Simulation summary

[hybrid DFT (HSE06)] Pb3GeO8 [P2], -1.5% biaxial strain in the (001) plane: calculated Eg (direct) = 0.737 eV
[DD-PBE0] GaBr2 [Cm, no. 8]: calculated Eg (direct) = 4.501 eV
[evGW@r²SCAN] CSe2 [P42/mnm, no. 136]: calculated Eg (direct) = 4.858 eV
[BEEF-vdW] Zr2Pt2Te3Se5 [Pm, no. 6], +1.6% axial strain in the [010] direction (remark: doubtful: the gap is so narrow that the bands may be crossed or inverted): calculated Eg (direct) = 0.204 eV
[DFT-LDA] C2H8ClNOGe [P-1, no. 2], external pressure of 3 GPa: calculated Eg (direct) = 3.905 eV
[DD-RSH-CAM] InVO4 [I41/a]: calculated Eg (direct) = 4.215 eV
[hybrid DFT (HSE06)] Fr2NiF6 [Fm-3m, no. 225], (001)-plane biaxial strain: -0.75%: calculated Eg (direct) = 4.574 eV, hole conductivity effective mass (directional harmonic mean) = 2.630 m_0
[PBE0] Ca4Hf3O10 [I4/mmm, no. 139]: calculated Eg (direct) = 6.302 eV
[hybrid DFT (HSE06)] BeAg2SnSe4 [I-42m, no. 121]: calculated Eg (direct) = 0.733 eV
[mBJ] RaSr4O5 [C2/m, no. 12]: calculated Eg (direct) = 4.502 eV
[evGW0@PBEsol] Sr2ZrTiO6 [P4/mmm]: calculated Eg (direct) = 4.500 eV, median energy of optical excitations = 9.989 eV
[hybrid DFT (HSE06)] KLiZn3O4 [Cm], +1.5% biaxial strain in the (001) plane: calculated Eg (direct) = 3.316 eV
[QSGW] HHgOF [Pmn21, no. 31], keeping the HCdOF lattice: calculated Eg (direct) = 3.168 eV
[DFT (r2SCAN)] ilmenite-type ZnTiO3 [R-3]: calculated Eg (direct) = 3.666 eV; vs lab value: band gap 3.1 eV
[DFT (r2SCAN)] NaLaTi2O6 [P4/mmm, no. 123], -0.8% axial strain in the [110] direction: calculated Eg (direct) = 2.624 eV
[GW (G0W0@r²SCAN)] SrBi2O6 [P-31m, no. 162], +1% axial strain in the [11-20] direction: calculated Eg (direct) = 3.052 eV, median energy of optical excitations = 8.938 eV